Computed values

According to rev-vdW-DF2, the band of the Hf-N stretch of N bonded to two C and Hf (mixed with the rock of CH3 bonded to N; symmetric N-C stretch of CH3 bonded to N; the higher in wavenumber of 2 such; one mode per cell) at the reacting site before the step O-Hf(C5H5)(NMe2)2* → O-HfH(C5H5)(NMe2)* + MeN=CH2 (earlier: HfCp(NMe2)3 binds at O-H and loses NMe2 as HNMe2) on α-cristobalite SiO2(101) surface with 4.9 single silanol groups per nm² (1.6 nm² surface cell) has a mean length of the stretching bonds of 2.021 Å.